We ran r2SCAN+rVV10 on hexagonal ZnTiO3 and found that its calculated band gap is 3.47 eV. Experiment gives it a band gap of 3.1 eV.
We ran DD-r2SCANH with spin-orbit coupling on HgZn2Se3 [Cc] and found that its calculated band gap is 1.49 eV.
We ran DFT-HSE06 on Li4PbO4 [Cmcm] and found that its calculated band gap is 3.01 eV.
When YAlCO [R-3m] is calculated with DFT-HSE06, the calculated band gap is 1.42 eV.